DFT results

PBEsol rigid separation run on TiN-gated stack (high-k: 2.61 nm HfO2, IL: 0.4 nm SiO2) incorporating 2 N (O plane) and 4 Ir (contact plane) finished: work per unit area to separate the interface into two free surfaces = 5.12 J m⁻²
DFT-PBEsol run on type-A epitaxial CoSi2 on 3 × 10²⁰ cm⁻³ doped Si with 2/3 boron occupancy in plane 2 finished: work per unit area to separate the interface into two free surfaces = 3.05 J m⁻², depth of E_F in the slab's own bands = 0.00 eV